{"formula": "diamond cubic Si", "case": "manganese interstitial defect, charge 0, spin 3/2, about C3v symmetry, nucleus: Si with 4 Si at 2.34 to 2.40 Å and 1 Mn at 2.78 Å, 2.78 Å from the atom with the most spin, mean of 3 alike", "xc": "PBEsol on HSE06 geometries", "atomic spin population (Voronoi partitioning) [electrons]": -0.010}